Relaxed structures from a DFT study of Sn on In's site next to interstitial O in In2O3 (Ia-3)

They can include metastable forms and reference structures, such as a clean host or a free molecule. Learned potentials proposed many of the starting structures, and made any amorphous part.

A periodic cell (In63O97Sn, charge +2, net moment 1 μB), relaxed in HSE06:
161
Lattice="-10.1395 0 10.1395 -10.1395 0 -10.1395 0 -10.1395 -10.1395" pbc="T T T"
In -10.478 -10.137 -17.746
O -8.934 -9.021 -16.782
O -11.701 -8.938 -16.33
In -10.138 -7.601 -15.563
In -7.611 -9.806 -15.222
O -13.643 -8.944 -14.089
O -9.027 -8.57 -14.022
O -11.26 -6.643 -14.02
O -6.247 -9.042 -13.666
In -9.793 -10.135 -12.678
In -12.691 -7.597 -12.685
In -7.55 -7.597 -12.728
In -10.502 -5.027 -12.715
O -8.868 -6.091 -11.82
O -11.323 -9.012 -11.596
O -8.524 -8.922 -11.328
O -14.107 -8.584 -11.341
O -3.956 -8.579 -11.347
O -6.17 -6.629 -11.343
O -11.696 -6.233 -11.31
O -11.26 -3.492 -11.336
In -10.011 -7.469 -10.743
In -12.767 -9.845 -10.194
In -2.535 -9.801 -10.136
In -7.569 -5.385 -10.145
In -12.677 -4.728 -10.138
In -15.22 -7.587 -9.809
In -5.063 -7.602 -9.806
In -10.138 -2.532 -9.798
O -16.743 -8.942 -9.028
O -6.664 -8.949 -9.025
O -11.341 -8.069 -9.018
O -9.017 -6.621 -9.03
O -13.646 -6.277 -9.004
O -3.501 -6.257 -9.025
O -8.58 -3.877 -9.027
O -11.702 -1.199 -9.021
O -10.312 -8.858 -8.874
O -1.122 -8.577 -8.948
O -14.098 -3.493 -8.947
O -13.961 -9.037 -8.579
O -3.895 -9.021 -8.583
O -16.405 -6.176 -8.579
O -6.262 -6.194 -8.582
O -11.344 -3.971 -8.574
O -8.94 -1.116 -8.571
In -17.737 -7.599 -7.603
In -7.611 -7.608 -7.639
In -2.535 -7.607 -7.611
In -9.819 -5.094 -7.632
In -4.737 -5.086 -7.601
In -14.879 -5.034 -7.624
In -12.667 -2.527 -7.602
In -7.618 -2.548 -7.605
In -12.853 -7.595 -7.452
O -8.989 -9.149 -6.588
O -11.369 -6.254 -6.627
O -1.201 -6.169 -6.647
O -16.394 -3.957 -6.623
O -6.279 -3.972 -6.639
O -14.012 -1.109 -6.635
O -11.68 -9.069 -6.323
O -16.303 -8.585 -6.277
O -6.228 -8.57 -6.272
O -3.96 -6.646 -6.27
O -9.042 -3.546 -6.266
O -11.246 -1.562 -6.255
O -14.166 -6.581 -6.216
O -18.71 -6.259 -6.182
O -8.6 -6.315 -6.232
O -13.631 -3.871 -6.187
O -3.521 -3.878 -6.181
O -6.639 -1.209 -6.186
In -10.138 -7.605 -5.397
In -5.096 -2.552 -5.405
In -15.195 -2.533 -5.406
In -2.544 -5.423 -5.077
In -17.736 -4.726 -5.068
In -7.623 -4.743 -5.08
In -12.665 -0.335 -5.074
In -7.572 -9.814 -5.033
In -12.68 -5.388 -5.04
In -15.222 -7.612 -4.707
In -5.083 -7.598 -4.737
In -10.133 -2.534 -4.728
O -13.617 -8.931 -3.986
O -16.75 -6.257 -3.972
O -6.658 -6.269 -3.97
O -1.582 -3.866 -3.968
O -9.027 -8.577 -3.881
O -11.256 -6.641 -3.881
O -11.693 -3.872 -3.943
O -16.318 -3.5 -3.873
O -6.199 -3.515 -3.875
O -14.084 -1.563 -3.872
O -3.975 -1.574 -3.866
O -8.575 -1.197 -3.939
O -6.261 -9.014 -3.504
O -14.003 -6.189 -3.491
O -3.889 -6.185 -3.511
O -8.948 -3.952 -3.499
O -19.07 -3.945 -3.503
O -11.334 -1.097 -3.484
In -14.879 -0.01 -2.562
In -9.8 -10.138 -2.523
In -12.669 -7.6 -2.523
In -7.612 -7.599 -2.533
In -15.537 -5.062 -2.54
In -10.475 -5.069 -2.526
In -5.423 -5.067 -2.541
In -17.732 -2.528 -2.528
In -12.671 -2.545 -2.547
In -7.605 -2.538 -2.532
In -2.548 -2.537 -2.521
In -4.726 -0.002 -2.527
O -11.336 -9.024 -1.565
O -8.946 -6.185 -1.562
O -14.006 -3.954 -1.567
O -3.881 -3.964 -1.56
O -16.396 -1.107 -1.564
O -6.268 -1.114 -1.57
O -6.184 -6.63 -1.206
O -11.252 -3.483 -1.18
O -19.16 -1.564 -1.195
O -8.571 -8.942 -1.112
O -11.696 -6.253 -1.114
O -16.762 -3.865 -1.12
O -6.646 -3.87 -1.112
O -9.019 -1.53 -1.14
O -13.647 -1.233 -1.112
O -3.511 -1.195 -1.112
In -10.138 -7.605 -0.335
In -15.226 -2.546 -0.345
In -5.08 -2.537 -0.345
In -7.611 -5.414 -0.002
In -12.679 -4.726 -0.006
In -17.743 -0.339 0.004
In -7.592 -0.325 -0.021
In -10.124 -2.553 0.346
O -8.575 -3.872 1.122
O -9.027 -6.628 1.201
O -14.102 -3.503 1.19
O -16.322 -1.568 1.198
O -6.223 -1.559 1.188
O -11.675 -1.013 1.25
O -11.34 -3.884 1.573
O -8.992 -1.155 1.669
In -9.798 -5.061 2.544
In -12.734 -2.555 2.531
In -7.571 -2.569 2.549
In -15.563 -0.015 2.532
In -5.418 -0.001 2.539
Sn -10.412 -0.224 2.755
O -14.005 -1.119 3.511
O -9.022 -3.495 3.885
O -11.238 -1.634 3.907
O -6.625 -1.2 3.961
In -12.719 -0.372 5.108
In -10.11 -2.565 5.472
O -8.574 -1.191 6.198
O -11.34 -1.116 6.619

A periodic cell (In63O97Sn, charge +1), relaxed in HSE06:
161
Lattice="-10.1395 0 10.1395 -10.1395 0 -10.1395 0 -10.1395 -10.1395" pbc="T T T"
In -10.484 -10.138 -17.748
O -8.944 -9.024 -16.786
O -11.706 -8.943 -16.332
In -10.139 -7.603 -15.565
In -7.608 -9.8 -15.22
O -13.645 -8.943 -14.098
O -9.014 -8.568 -14.037
O -11.256 -6.633 -14.033
O -6.242 -9.035 -13.664
In -14.861 -10.137 -12.68
In -9.786 -10.132 -12.688
In -12.674 -7.599 -12.688
In -7.564 -7.597 -12.714
In -10.492 -5.046 -12.699
O -8.895 -6.134 -11.779
O -11.311 -9.012 -11.702
O -8.512 -8.936 -11.332
O -14.098 -8.569 -11.34
O -3.961 -8.577 -11.345
O -6.169 -6.624 -11.34
O -11.695 -6.231 -11.308
O -11.258 -3.487 -11.339
In -10.046 -7.529 -10.642
In -12.712 -9.788 -10.166
In -2.541 -9.799 -10.138
In -7.581 -5.386 -10.142
In -12.676 -4.731 -10.146
In -15.227 -7.599 -9.801
In -5.075 -7.605 -9.801
In -10.14 -2.531 -9.797
O -11.525 -8.218 -9.131
O -6.669 -8.954 -9.022
O -16.78 -8.941 -9.028
O -9.013 -6.578 -9.004
O -13.67 -6.254 -9.023
O -3.505 -6.261 -9.028
O -8.575 -3.857 -9.029
O -11.707 -1.196 -9.025
O -10.272 -8.905 -8.913
O -1.128 -8.576 -8.95
O -14.099 -3.488 -8.948
O -14.031 -9.024 -8.561
O -3.898 -9.024 -8.582
O -16.416 -6.177 -8.575
O -6.267 -6.202 -8.575
O -11.344 -3.966 -8.577
O -8.945 -1.113 -8.57
In -17.748 -7.601 -7.607
In -7.646 -7.626 -7.642
In -2.54 -7.608 -7.611
In -9.815 -5.087 -7.627
In -4.739 -5.086 -7.604
In -14.876 -5.046 -7.623
In -12.672 -2.53 -7.606
In -7.614 -2.542 -7.605
In -12.787 -7.579 -7.523
O -1.202 -6.177 -6.651
O -8.963 -9.16 -6.562
O -11.351 -6.226 -6.618
O -16.393 -3.964 -6.621
O -6.274 -3.967 -6.637
O -14.012 -1.11 -6.634
O -11.668 -9.045 -6.319
O -16.321 -8.577 -6.271
O -6.221 -8.572 -6.272
O -3.959 -6.642 -6.27
O -9.035 -3.54 -6.265
O -11.248 -1.568 -6.262
O -14.133 -6.603 -6.238
O -18.713 -6.261 -6.184
O -8.594 -6.315 -6.214
O -13.634 -3.873 -6.186
O -3.513 -3.876 -6.184
O -6.637 -1.205 -6.185
In -10.137 -7.616 -5.403
In -15.192 -2.536 -5.402
In -5.086 -2.548 -5.406
In -12.675 -5.399 -5.051
In -2.539 -5.419 -5.078
In -17.738 -4.731 -5.064
In -7.617 -4.746 -5.079
In -12.667 -0.34 -5.071
In -7.568 -9.818 -5.029
In -15.214 -7.609 -4.721
In -5.08 -7.602 -4.738
In -10.135 -2.539 -4.729
O -13.615 -8.934 -3.986
O -16.752 -6.259 -3.968
O -6.651 -6.269 -3.965
O -1.57 -3.864 -3.969
O -9.027 -8.576 -3.87
O -11.256 -6.649 -3.879
O -11.698 -3.878 -3.942
O -16.317 -3.503 -3.87
O -6.195 -3.514 -3.876
O -14.084 -1.562 -3.865
O -3.964 -1.57 -3.872
O -8.57 -1.199 -3.946
O -6.257 -9.017 -3.496
O -14.005 -6.188 -3.496
O -3.884 -6.184 -3.514
O -8.946 -3.957 -3.501
O -19.07 -3.95 -3.496
O -11.326 -1.114 -3.501
In -9.798 -10.138 -2.525
In -12.673 -7.604 -2.527
In -7.611 -7.602 -2.532
In -15.536 -5.062 -2.535
In -10.48 -5.072 -2.53
In -5.418 -5.071 -2.539
In -17.729 -2.531 -2.523
In -12.664 -2.532 -2.535
In -7.606 -2.539 -2.531
In -2.541 -2.536 -2.53
In -4.727 -0.003 -2.533
O -11.339 -9.028 -1.566
O -8.949 -6.185 -1.564
O -3.881 -3.956 -1.566
O -14.004 -3.945 -1.565
O -16.39 -1.106 -1.561
O -6.268 -1.117 -1.569
O -6.189 -6.633 -1.202
O -11.252 -3.492 -1.181
O -19.159 -1.563 -1.193
O -8.577 -8.943 -1.113
O -11.703 -6.257 -1.116
O -16.758 -3.863 -1.114
O -6.644 -3.875 -1.114
O -9.024 -1.546 -1.15
O -13.624 -1.203 -1.097
O -3.508 -1.194 -1.118
In -10.142 -7.607 -0.339
In -15.21 -2.529 -0.342
In -5.079 -2.534 -0.347
In -7.612 -5.416 -0.002
In -12.68 -4.728 -0.003
In -17.747 -0.341 0.004
In -7.611 -0.332 -0.013
In -10.135 -2.549 0.351
O -8.576 -3.879 1.121
O -9.036 -6.631 1.197
O -14.103 -3.507 1.192
O -16.322 -1.565 1.199
O -6.216 -1.561 1.189
O -11.693 -1.081 1.234
O -11.341 -3.91 1.573
O -8.97 -1.176 1.663
In -9.799 -5.066 2.541
In -12.718 -2.547 2.53
In -15.566 -0.006 2.536
In -5.423 -0.002 2.542
In -7.57 -2.574 2.55
Sn -10.408 -0.162 2.675
O -14.003 -1.121 3.516
O -9.019 -3.506 3.888
O -11.205 -1.591 3.881
O -6.619 -1.209 3.967
In -12.698 -0.36 5.086
In -10.109 -2.556 5.456
O -8.566 -1.197 6.205
O -11.335 -1.112 6.614

A periodic cell (In63O97Sn, charge -1), relaxed in HSE06:
161
Lattice="-10.1395 0 10.1395 -10.1395 0 -10.1395 0 -10.1395 -10.1395" pbc="T T T"
O -8.932 -9.03 -16.772
O -11.673 -8.95 -16.298
In -10.116 -7.589 -15.536
In -7.604 -9.815 -15.219
O -13.642 -8.927 -14.092
O -9.053 -8.603 -14.02
O -11.259 -6.637 -13.996
O -6.292 -9.055 -13.674
In -14.866 -10.111 -12.675
In -12.684 -7.592 -12.664
In -7.668 -7.632 -12.706
In -10.505 -5.063 -12.672
O -11.352 -9.021 -11.705
O -9.026 -6.193 -11.713
O -8.626 -8.988 -11.251
O -4.009 -8.749 -11.33
O -14.108 -8.539 -11.333
O -6.436 -6.767 -11.3
O -11.26 -3.505 -11.33
O -11.736 -6.264 -11.239
In -10.155 -7.603 -10.485
In -7.63 -5.438 -10.151
In -12.676 -9.771 -10.133
In -2.542 -9.812 -10.142
In -12.683 -4.723 -10.137
In -5.007 -7.513 -9.889
In -15.209 -7.595 -9.791
In -10.138 -2.543 -9.799
O -16.777 -8.952 -9.032
O -6.636 -8.95 -9.024
O -13.641 -6.261 -9.028
O -8.572 -3.887 -9.027
O -11.7 -1.203 -9.028
O -11.256 -8.568 -8.936
O -1.087 -8.605 -8.922
O -9.022 -6.643 -8.934
O -14.096 -3.506 -8.943
O -3.242 -6.114 -8.739
O -14.016 -9.02 -8.574
O -3.868 -8.944 -8.584
O -16.402 -6.182 -8.576
O -6.196 -6.189 -8.582
O -11.33 -3.96 -8.567
O -8.932 -1.129 -8.575
In -5.409 -10.105 -7.633
In -17.732 -7.603 -7.598
In -12.676 -7.599 -7.603
In -7.581 -7.608 -7.618
In -14.864 -5.066 -7.603
In -9.79 -5.078 -7.601
In -4.691 -5.092 -7.566
In -7.588 -2.552 -7.621
In -12.679 -2.531 -7.61
In -10.464 -0.011 -7.602
In -2.488 -7.624 -7.546
O -14.017 -1.093 -6.668
O -8.953 -9.015 -6.628
O -11.325 -6.184 -6.618
O -1.146 -6.176 -6.572
O -16.403 -3.951 -6.641
O -6.246 -3.962 -6.644
O -16.316 -8.586 -6.28
O -6.188 -8.569 -6.255
O -14.101 -6.641 -6.315
O -9.009 -3.506 -6.27
O -11.253 -1.564 -6.272
O -11.707 -8.94 -6.181
O -3.94 -6.653 -6.197
O -18.681 -6.264 -6.175
O -8.566 -6.267 -6.183
O -13.639 -3.856 -6.188
O -3.491 -3.867 -6.197
O -6.634 -1.208 -6.199
In -10.158 -7.596 -5.377
In -15.222 -2.531 -5.407
In -5.063 -2.535 -5.424
In -7.613 -9.797 -5.075
In -12.664 -5.396 -5.08
In -2.532 -5.416 -5.053
In -7.596 -4.729 -5.073
In -12.69 -0.326 -5.089
In -17.715 -4.732 -5.042
In -15.212 -7.603 -4.746
In -5.077 -7.602 -4.709
In -10.132 -2.534 -4.742
O -6.637 -6.26 -3.951
O -11.676 -3.852 -3.962
O -1.576 -3.866 -3.954
O -8.579 -1.206 -3.957
O -13.662 -8.92 -3.938
O -9.03 -8.569 -3.868
O -16.772 -6.281 -3.926
O -16.32 -3.512 -3.87
O -6.183 -3.502 -3.883
O -3.954 -1.572 -3.889
O -14.103 -1.514 -3.912
O -11.284 -6.624 -3.817
O -14.033 -6.142 -3.655
O -6.274 -9.018 -3.501
O -3.878 -6.17 -3.484
O -19.096 -3.952 -3.505
O -8.937 -3.958 -3.504
O -11.331 -1.091 -3.528
In -12.66 -2.463 -2.571
In -4.748 -0.028 -2.562
In -9.829 -10.119 -2.527
In -7.604 -7.603 -2.532
In -10.461 -5.072 -2.534
In -5.418 -5.071 -2.527
In -17.732 -2.557 -2.543
In -7.609 -2.541 -2.533
In -2.54 -2.539 -2.531
In -9.811 -0.014 -2.522
In -12.833 -7.459 -2.38
In -15.478 -5.172 -2.405
O -14.019 -3.725 -1.664
O -11.366 -8.964 -1.551
O -8.903 -6.182 -1.573
O -3.882 -3.966 -1.565
O -16.417 -1.102 -1.58
O -6.286 -1.129 -1.57
O -6.182 -6.636 -1.191
O -11.369 -3.544 -1.157
O -19.167 -1.571 -1.199
O -9.06 -1.611 -1.199
O -8.577 -8.955 -1.116
O -16.762 -3.905 -1.108
O -6.638 -3.878 -1.113
O -3.495 -1.252 -1.105
O -13.638 -1.11 -1.129
O -11.54 -6.191 -1
O -14.105 -6.123 -1.01
In -15.208 -2.493 -0.388
In -10.112 -7.623 -0.316
In -5.073 -2.538 -0.343
Sn -12.814 -4.819 -0.099
In -7.604 -5.414 0.003
In -17.747 -0.351 -0.007
In -7.612 -0.341 0.007
In -10.172 -2.562 0.342
O -8.586 -3.88 1.116
O -14.049 -3.54 1.084
O -11.71 -1.193 1.118
O -9.009 -6.642 1.211
O -16.307 -1.575 1.185
O -6.189 -1.571 1.19
O -11.37 -3.996 1.503
O -8.958 -1.127 1.562
In -9.806 -5.07 2.532
In -12.661 -2.554 2.511
In -7.608 -2.534 2.537
In -15.548 -0.003 2.526
In -10.481 0 2.543
O -14.009 -1.127 3.485
O -9.027 -3.509 3.874
O -11.262 -1.567 3.877
O -6.636 -1.185 3.944
In -12.685 -0.316 5.082
In -10.136 -2.529 5.414
O -8.583 -1.186 6.192
O -11.343 -1.108 6.64

A periodic cell (In63O97Sn, charge +2, net moment 1 μB), relaxed in DD-r2SCAN (23.2% exact exchange):
161
Lattice="-10.079 0 10.079 -10.079 0 -10.079 0 -10.079 -10.079" pbc="T T T"
In -10.415 -10.075 -17.639
O -8.879 -8.969 -16.68
O -11.632 -8.882 -16.228
In -10.078 -7.554 -15.468
In -7.566 -9.748 -15.129
O -13.562 -8.889 -14.006
O -8.976 -8.517 -13.934
O -11.189 -6.603 -13.931
O -6.213 -8.991 -13.583
In -9.736 -10.074 -12.601
In -12.615 -7.553 -12.606
In -7.506 -7.552 -12.648
In -10.438 -4.998 -12.636
O -8.814 -6.053 -11.744
O -11.256 -8.962 -11.526
O -8.473 -8.868 -11.254
O -14.023 -8.533 -11.272
O -3.937 -8.527 -11.28
O -6.131 -6.59 -11.274
O -11.19 -3.471 -11.269
O -11.626 -6.198 -11.236
In -9.954 -7.427 -10.673
In -12.687 -9.785 -10.128
In -2.521 -9.743 -10.074
In -7.526 -5.354 -10.081
In -12.602 -4.702 -10.075
In -5.035 -7.558 -9.746
In -15.129 -7.542 -9.749
In -10.079 -2.518 -9.738
O -16.646 -8.887 -8.975
O -6.625 -8.894 -8.971
O -11.285 -8.027 -8.964
O -8.971 -6.586 -8.968
O -13.563 -6.244 -8.95
O -3.482 -6.222 -8.972
O -8.53 -3.854 -8.974
O -11.633 -1.193 -8.969
O -1.113 -8.525 -8.89
O -14.017 -3.472 -8.89
O -10.254 -8.811 -8.829
O -13.879 -8.988 -8.524
O -3.869 -8.97 -8.53
O -6.23 -6.155 -8.527
O -16.309 -6.136 -8.526
O -11.279 -3.95 -8.521
O -8.886 -1.107 -8.518
In -17.632 -7.553 -7.556
In -7.568 -7.563 -7.589
In -2.521 -7.562 -7.563
In -9.764 -5.064 -7.583
In -4.711 -5.055 -7.554
In -14.79 -5.004 -7.576
In -12.593 -2.511 -7.556
In -7.574 -2.533 -7.558
In -12.778 -7.552 -7.404
O -8.93 -9.093 -6.552
O -11.304 -6.215 -6.586
O -1.197 -6.128 -6.605
O -6.245 -3.951 -6.597
O -16.299 -3.936 -6.582
O -13.928 -1.099 -6.594
O -11.605 -9.015 -6.288
O -16.203 -8.532 -6.24
O -6.187 -8.519 -6.233
O -3.94 -6.607 -6.232
O -14.085 -6.539 -6.178
O -8.55 -6.278 -6.187
O -8.993 -3.524 -6.229
O -11.177 -1.552 -6.219
O -18.599 -6.222 -6.141
O -3.501 -3.852 -6.139
O -13.549 -3.844 -6.146
O -6.601 -1.203 -6.145
In -10.08 -7.561 -5.362
In -15.105 -2.517 -5.372
In -5.067 -2.537 -5.37
In -7.526 -9.755 -5.001
In -12.606 -5.355 -5.009
In -2.53 -5.39 -5.044
In -17.631 -4.698 -5.036
In -7.579 -4.716 -5.048
In -12.59 -0.332 -5.042
In -15.132 -7.565 -4.677
In -5.052 -7.553 -4.706
In -10.074 -2.518 -4.699
O -13.533 -8.873 -3.967
O -8.977 -8.527 -3.856
O -11.188 -6.601 -3.855
O -16.653 -6.22 -3.948
O -6.619 -6.234 -3.947
O -11.625 -3.847 -3.921
O -1.574 -3.842 -3.944
O -8.524 -1.191 -3.918
O -16.219 -3.477 -3.846
O -6.161 -3.493 -3.849
O -14.004 -1.554 -3.845
O -3.954 -1.564 -3.84
O -6.226 -8.963 -3.478
O -13.918 -6.149 -3.467
O -3.864 -6.146 -3.487
O -18.955 -3.924 -3.481
O -8.893 -3.931 -3.476
O -11.27 -1.088 -3.462
In -9.743 -10.078 -2.506
In -12.595 -7.554 -2.506
In -7.567 -7.554 -2.516
In -15.446 -5.031 -2.523
In -10.413 -5.038 -2.51
In -5.391 -5.037 -2.525
In -17.627 -2.513 -2.511
In -12.597 -2.53 -2.53
In -7.562 -2.522 -2.515
In -2.534 -2.522 -2.505
In -14.79 -0.01 -2.542
In -4.699 -0.002 -2.511
O -11.271 -8.973 -1.555
O -8.891 -6.146 -1.552
O -13.921 -3.933 -1.555
O -16.301 -1.098 -1.552
O -6.234 -1.105 -1.56
O -3.856 -3.943 -1.549
O -6.145 -6.591 -1.198
O -11.184 -3.462 -1.174
O -19.049 -1.556 -1.188
O -8.52 -8.887 -1.102
O -11.628 -6.218 -1.103
O -16.664 -3.84 -1.109
O -6.608 -3.845 -1.101
O -8.97 -1.522 -1.136
O -13.563 -1.228 -1.098
O -3.49 -1.19 -1.102
In -10.078 -7.56 -0.331
In -15.136 -2.531 -0.34
In -5.049 -2.521 -0.341
In -7.566 -5.381 -0.001
In -12.604 -4.699 -0.003
In -17.639 -0.336 0.006
In -7.548 -0.323 -0.017
In -10.066 -2.536 0.343
O -8.524 -3.846 1.112
O -8.976 -6.588 1.197
O -14.021 -3.483 1.187
O -16.223 -1.561 1.195
O -6.181 -1.55 1.183
O -11.6 -1.01 1.244
O -11.274 -3.863 1.565
O -8.931 -1.143 1.657
In -9.742 -5.03 2.529
In -7.524 -2.555 2.533
In -12.658 -2.539 2.519
In -15.471 -0.015 2.519
In -5.385 -0.001 2.525
Sn -10.344 -0.224 2.74
O -13.92 -1.108 3.491
O -8.972 -3.47 3.859
O -11.17 -1.626 3.884
O -6.588 -1.195 3.941
In -12.642 -0.37 5.077
In -10.052 -2.551 5.44
O -8.524 -1.186 6.159
O -11.275 -1.106 6.582

A periodic cell (In63O97Sn, charge +1), relaxed in DD-r2SCAN (23.2% exact exchange):
161
Lattice="-10.079 0 10.079 -10.079 0 -10.079 0 -10.079 -10.079" pbc="T T T"
In -10.421 -10.077 -17.64
O -8.888 -8.972 -16.684
O -11.637 -8.887 -16.229
In -10.079 -7.557 -15.47
In -7.563 -9.741 -15.128
O -13.562 -8.888 -14.015
O -8.963 -8.515 -13.949
O -11.185 -6.593 -13.944
O -6.206 -8.983 -13.582
In -14.771 -10.076 -12.6
In -9.727 -10.071 -12.61
In -12.598 -7.553 -12.61
In -7.518 -7.551 -12.636
In -10.428 -5.016 -12.622
O -8.838 -6.093 -11.706
O -11.246 -8.961 -11.631
O -8.459 -8.88 -11.261
O -14.014 -8.518 -11.271
O -3.941 -8.526 -11.277
O -6.13 -6.585 -11.272
O -11.187 -3.466 -11.272
O -11.625 -6.195 -11.236
In -9.986 -7.483 -10.576
In -12.63 -9.729 -10.102
In -2.526 -9.741 -10.076
In -7.536 -5.354 -10.079
In -12.6 -4.703 -10.084
In -15.134 -7.554 -9.741
In -5.047 -7.561 -9.74
In -10.08 -2.516 -9.737
O -11.449 -8.163 -9.072
O -16.678 -8.886 -8.975
O -6.63 -8.899 -8.968
O -13.585 -6.22 -8.969
O -3.485 -6.227 -8.975
O -8.524 -3.833 -8.975
O -11.637 -1.19 -8.972
O -10.203 -8.871 -8.878
O -1.118 -8.524 -8.892
O -8.965 -6.541 -8.944
O -14.018 -3.467 -8.891
O -13.942 -8.974 -8.508
O -3.872 -8.973 -8.528
O -6.234 -6.164 -8.52
O -16.318 -6.138 -8.521
O -11.279 -3.944 -8.523
O -8.89 -1.103 -8.517
In -17.64 -7.556 -7.559
In -7.604 -7.583 -7.593
In -2.526 -7.563 -7.563
In -9.758 -5.056 -7.578
In -4.713 -5.056 -7.557
In -14.786 -5.016 -7.575
In -12.596 -2.514 -7.559
In -7.569 -2.527 -7.557
In -12.711 -7.535 -7.476
O -11.286 -6.187 -6.576
O -1.197 -6.136 -6.61
O -16.296 -3.944 -6.578
O -6.24 -3.946 -6.595
O -13.926 -1.1 -6.592
O -8.907 -9.106 -6.523
O -11.595 -8.991 -6.283
O -16.219 -8.525 -6.234
O -6.182 -8.52 -6.234
O -14.051 -6.561 -6.2
O -3.939 -6.603 -6.233
O -8.543 -6.279 -6.17
O -8.985 -3.518 -6.228
O -11.178 -1.558 -6.226
O -18.6 -6.224 -6.143
O -3.493 -3.851 -6.142
O -13.551 -3.847 -6.145
O -6.597 -1.199 -6.143
In -10.078 -7.571 -5.367
In -15.101 -2.52 -5.366
In -5.057 -2.533 -5.371
In -7.522 -9.76 -4.996
In -12.6 -5.365 -5.019
In -2.524 -5.386 -5.045
In -17.632 -4.703 -5.032
In -7.573 -4.718 -5.047
In -12.591 -0.336 -5.039
In -15.123 -7.563 -4.691
In -5.049 -7.557 -4.708
In -10.074 -2.523 -4.699
O -13.531 -8.877 -3.965
O -11.186 -6.61 -3.851
O -16.652 -6.222 -3.944
O -6.611 -6.234 -3.941
O -11.629 -3.852 -3.919
O -1.562 -3.839 -3.946
O -8.518 -1.193 -3.924
O -8.976 -8.525 -3.843
O -16.216 -3.48 -3.843
O -6.156 -3.492 -3.849
O -14.003 -1.553 -3.837
O -3.943 -1.559 -3.845
O -6.221 -8.966 -3.471
O -13.92 -6.148 -3.472
O -3.859 -6.144 -3.491
O -18.954 -3.929 -3.474
O -8.891 -3.936 -3.478
O -11.261 -1.104 -3.478
In -12.598 -7.558 -2.509
In -7.565 -7.557 -2.514
In -15.444 -5.031 -2.517
In -10.417 -5.042 -2.513
In -5.386 -5.04 -2.522
In -17.623 -2.516 -2.506
In -12.589 -2.517 -2.518
In -7.562 -2.523 -2.514
In -2.526 -2.52 -2.513
In -4.7 -0.003 -2.516
O -11.274 -8.976 -1.555
O -8.893 -6.146 -1.553
O -13.919 -3.924 -1.554
O -3.855 -3.935 -1.556
O -6.234 -1.107 -1.558
O -16.294 -1.096 -1.549
O -6.149 -6.594 -1.194
O -11.182 -3.472 -1.174
O -19.047 -1.555 -1.186
O -8.525 -8.888 -1.101
O -11.633 -6.222 -1.104
O -16.658 -3.838 -1.102
O -6.604 -3.849 -1.102
O -8.975 -1.537 -1.144
O -13.54 -1.198 -1.084
O -3.487 -1.188 -1.107
In -10.081 -7.562 -0.334
In -15.118 -2.514 -0.336
In -5.048 -2.518 -0.342
In -7.566 -5.383 0
In -12.604 -4.701 0
In -17.64 -0.339 0.007
In -7.569 -0.329 -0.009
In -10.076 -2.533 0.35
O -8.524 -3.854 1.113
O -8.984 -6.592 1.194
O -14.021 -3.486 1.19
O -16.222 -1.557 1.197
O -6.175 -1.552 1.186
O -11.621 -1.078 1.23
O -11.275 -3.89 1.566
O -8.912 -1.166 1.654
In -9.741 -5.035 2.527
In -7.523 -2.56 2.535
In -12.642 -2.533 2.518
In -15.471 -0.006 2.522
In -5.39 -0.002 2.529
Sn -10.342 -0.162 2.661
O -13.917 -1.111 3.496
O -8.968 -3.483 3.863
O -11.137 -1.582 3.86
O -6.581 -1.204 3.948
In -12.621 -0.357 5.057
In -10.049 -2.541 5.425
O -8.515 -1.192 6.167
O -11.269 -1.102 6.577
In -9.741 0.001 7.571
